Calculated properties

CCSD(T)//ωB97X-D3(BJ) gives W(OH)Cl4 + H2O → W(OH)2Cl3 + HCl (gas-phase protonolysis) (remark: the same calculation in ωB97M-V missed its lab check on activation energies; strong spin-orbit coupling is left out; its basis overbinds saddles with such heavy atoms, so the barrier is probably too low) an activation enthalpy at 298 K relative to the separated reactants on the doublet surface of -1.1 kJ mol⁻¹.